ZrSi3CGe3 [Amm2]
functional: DFT (PBEsol)
ΔHf: 0.12 eV atom⁻¹

Ca3Sr2K [P4/mmm]
functional: PBEsol+D3(BJ)
ΔHf: 0.07 eV atom⁻¹

BiCa2Cl [R-3m]
functional: DFT (PBEsol)
ΔHf: -1.38 eV atom⁻¹

Sn2Sr [Pnma]
functional: DFT (r2SCAN)
ΔHf: -0.55 eV atom⁻¹

Al2PtW [P4/mmm]
functional: AM05+SOC
ΔHf: -0.39 eV atom⁻¹

AgCeGe [P6_3mc]
functional: PET-OMat-S (machine-learned potential)
ΔHf: -0.51 eV atom⁻¹

Rb3TeH [Pm-3m]
functional: WC
remark: doubtful: it includes the strain energy of another functional's geometry
ΔHf: -0.67 eV atom⁻¹

LiNaTe [P4/nmm]
functional: DFT (PBEsol)
ΔHf: -0.98 eV atom⁻¹

LaTaAsO [P4/nmm]
functional: DFT (PBEsol)
ΔHf: -1.90 eV atom⁻¹

Al2Cu3Ni [P-3m1]
functional: PET-OMat-S (machine-learned potential)
ΔHf: -0.05 eV atom⁻¹

AuSbS3 [Cmc21]
functional: DFT-LDA
remark: doubtful: it relaxed to a cell whose proportions differ from the given one's by over 8%
ΔHf: -0.24 eV atom⁻¹

MgK2Te2 [Ibam]
functional: PBEsol+D3(BJ)
remark: doubtful: it includes the strain energy of another functional's geometry
ΔHf: -0.99 eV atom⁻¹